Q: What does PBEsol give for dual cation-doped m-ZrO2 (P21/c) with Y on 6.25% and Ti on 3.12% of cation sites and charge-compensating vacancies on 1.56% of O sites (fully relaxed Zr29Y2TiO63 supercell, one special quasi-random structure)?
A: The mean static permittivity (at fixed strain) is 20.6, the lowest principal static permittivity (at fixed strain) is 17.6, the middle principal static permittivity (at fixed strain) is 21.1 and the highest principal static permittivity (at fixed strain) is 23.0.

Task: estimate the B2GP-PLYP-D3(BJ)//ωB97X-D3(BJ) result for the gas-phase dissociative ionization e⁻ + HfEtCl3 → HfCl3⁺ + C2H5 + 2 e⁻ (remark: not checked against measurements).
Answer: thermochemical threshold energy at 0 K 10.95 eV

Task: estimate the optB88-vdW//rev-vdW-DF2 result for CCC adsorbed on Si-terminated PtSi(011) (axes b < a < c) (remark: the same calculation in rev-vdW-DF2 missed its lab check; the surface itself rearranges).
Answer: formation energy (against CH4(g) and H2(g)) 6.50 eV

Task: estimate the optB88-vdW//rev-vdW-DF2 result for the reaction MoO2(C2H5)Br* + H* → MoO2Br* + C2H6* on Mo(110) (remark: the same calculation in rev-vdW-DF2 missed its lab check; the saddle is only one stage's, and another may be higher; DFT didn't follow the whole path).
Answer: activation barrier from the separately adsorbed reactants 1.39 eV

Q: What does transition-state theory on rev-vdW-DF2//r²SCAN+rVV10 give for ethanol adsorbed on model native oxide of Cu: Cu2O(100), bridging OH coverage 5.6 per nm² (at a gas pressure of 10 Pa, in a 1.43 nm² simulation cell) (remark: not checked against measurements)?
A: The log10 of the equilibrium fractional coverage by the intact molecule, ignoring reactions (250 °C) is -6.6.

Task: estimate the scalar-relativistic r²SCAN result for an isolated neutral Si–Tl atom pair (unrestricted formalism, lowest electronic state obtained).
Answer: net number of unpaired spins (0.6 Å apart) 1, net number of unpaired spins (0.7 Å apart) 1, net number of unpaired spins (0.8 Å apart) 1, net number of unpaired spins (0.9 Å apart) 1, net number of unpaired spins (1 Å apart) 1 and net number of unpaired spins (1.1 Å apart) 1

Q: What does LAK on r²SCAN geometries give for an O atom (neighbours Ga at 1.84 Å (which has 4 O), Zn at 2.02 Å (4 O), In at 2.19 Å (6 O), In at 2.46 Å (5 O); 2.84 Å from the defect) at an O vacancy (charge +1; the missing O was bonded to 1 In, 1 Ga and 1 Zn; nearest metals In at 1.9 Å, Zn at 2.0 Å, Ga at 2.7 Å, Zn at 3.4 Å and Ga at 3.5 Å) in amorphous In-Ga-Zn-O (In:Ga:Zn = 1:2:1) (remark: a learned potential made the glass; it may ionize in a larger cell; this form is never the stable one in HSE06)?
A: The net s spin on the atom (in its PAW sphere) is 0.010 electrons and the net p spin on the atom (in its PAW sphere) is 0.054 electrons.

Q: What does LAK on r²SCAN geometries give for gallium-doped Si3Ge (P-4m2) containing 7.5×10²⁰ cm⁻³ of substitutional Ga_Ge (6.25% of that sublattice) (ordered-alloy model without spin-orbit coupling, periodic arrangement of neutral dopant atoms, undoped bulk r2SCAN cell dimensions) (remark: the same calculation in HSE06 missed its lab check)?
A: The optical effective mass (undoped host with as many holes in rigid bands) is 0.359 m_e and the unscreened plasma energy (undoped host with as many holes in rigid bands) is 1.70 eV.